Calculated properties

- bare α-quartz SiO$_2$(0001) reconstructed into surface Si–O–Si bridges, etch step (*O)SiF3 + HF(g) → *OH + SiF4(g) (HF breaking the last Si-O back bond; once the site has reacted with 3 HF), 1.44 nm² supercell: transition-state theory on HSE06-D3(BJ)//r2SCAN+rVV10 with a CCSD(T) cluster correction (remark: r2SCAN+rVV10 missed its lab check on barriers) log10 reaction rate (s⁻¹ per free site, from gas, 1 Torr, 25 °C) -13.5, log10 reaction rate (s⁻¹ per free site, from gas, 1 Torr, 250 °C) -6.8, log10 reaction rate (s⁻¹ per free site, from gas, 1 Torr, 600 °C) -3.2, log10(k/s⁻¹) for barrier crossing from the adsorbed state at 25 °C -6.0